First-principles data

Calculations on subsurface interstitial H under the Mo/Si-terminated tetragonal MoSi₂(110) surface (least strongly bound atom of the H adlayer (9.3 nm⁻², 5 per cell), lowest-energy site at a depth of up to 2.15 Å, other adatoms remaining on the surface) with BEEF-vdW on rescaled rev-vdW-DF2 geometries (remark: the same calculation in rev-vdW-DF2 missed its lab check on pure metals; reference state: metastable, as a structure with two adatoms bonded lies lower) yield an energy relative to H on the surface of 1.12 eV.
Calculations on a Mo_Al center in AlN (net spin moment: 4 μB for charge -1, 5 μB for charge -2) with r²SCAN (remark: such values missed their lab check) yield a relaxation energy (charge -1, from the geometry of charge -2) of 0.94 eV, a Huang Rhys factor (charge -1, from the geometry of charge -2) of 34, an effective phonon energy (charge -1, along the -1/-2 configuration coordinate) of 23 meV, a relaxation energy (charge -2, from the geometry of charge -1) of 0.88 eV, a Huang Rhys factor (charge -2, from the geometry of charge -1) of 30 and an effective phonon energy (charge -2, along the -1/-2 configuration coordinate) of 24 meV.
With ωB97X-D3(BJ), we obtain for the reactant complex (RC) of the protolysis MoF₅(g) + N₂H₄(g) → Mo(NH₂NH)F₄(g) + HF(g) (spin doublet) a H-F distance (bond that the reaction forms) of 2.38 Å and a H-F Mayer bond order (bond that the reaction forms) of 0.00.
With DD-r²SCAN, we obtain for the (N_O–Zn_Cu) defect complex in Cu₂O (Pn3̄m) (ground-state configuration in each charge state) (remark: not checked against measurements) a lowest principal value of the elastic dipole (positive if it expands the crystal) (charge 0) of 0.7 eV, a middle principal value of the elastic dipole (positive if it expands the crystal) (charge 0) of 0.7 eV and a highest principal value of the elastic dipole (positive if it expands the crystal) (charge 0) of 1.3 eV.
With r²SCAN+rVV10, we obtain for an α-In₂Se₃-structured Ga₂O₃ single layer (fixed-lattice uniform reversal, at the transition state) (remark: not checked against measurements) a shortest Ga-O distance (Ga with 6 neighbors) of 1.87 Å and a longest Ga-O distance (Ga with 6 neighbors) of 2.70 Å.
With r²SCAN+rVV10, we obtain for the band of the bend of OH bonded to Si (mixed with the Si-O stretch of OH bonded to Si; motion of the slab's own bonds; the higher in wavenumber of 2 such; one mode per cell) at the reacting site before the step O-SiMe3* + [AlMe2(OiPr)]2 → O-Al2Me3(OiPr)2* + SiMe4 (earlier: SiMe3(NMe2) binds at O-H and loses NMe2 as HNMe2) on α-cristobalite SiO₂(101) surface with 4.9 single silanol groups per nm² (1.6 nm² per periodic cell) (remark: not checked against measurements) an infrared intensity (per cell, field normal to the surface) of 0.4 km/mol.
Calculations on the aqueous cleavage of the Si-Sb bond of SiH2(OH)-SbH2 (a cluster model of antimony-doped silicon) by water (helped by H3PO4) (explicit solvation by 3 extra waters, 1 molar etchant, direct channel, not via an adduct) with PBE0-D3(BJ)/SMD//B3LYP-D4 (remark: this method missed its lab check) yield a Gibbs energy of the reactant complex relative to the separated reactants (25 °C) of 18.1 kJ/mol, a Gibbs energy of the first transition state relative to the separated reactants (Si-O forms, Si-Sb breaks and H transfer, 25 °C) of 70.1 kJ/mol, a Gibbs energy of the intermediate relative to the separated reactants (with the bond broken and a new group on the center, 25 °C) of 50.5 kJ/mol, a Gibbs energy of the second transition state relative to the separated reactants (H transfer, 25 °C) of 56.2 kJ/mol and a Gibbs energy of the product complex relative to the separated reactants (25 °C) of -41.4 kJ/mol.
Calculations on an ordered substitutional alloy with Sb occupying 1/16 of the W sites in W (Im3̄m) (neutral W₁₅Sb supercell, space group Pm-3m, uniaxial tension along [100], transverse stresses relaxed) with r²SCAN yield a true tensile stress (at 1% tensile strain) of 3.33 GPa, a true tensile stress (at 2.5% tensile strain) of 7.85 GPa, a true tensile stress (at 5% tensile strain) of 14.3 GPa, a true tensile stress (at 7.5% tensile strain) of 19.3 GPa, a true tensile stress (at 10% tensile strain) of 22.6 GPa and a true tensile stress (at 12.5% tensile strain) of 24.4 GPa.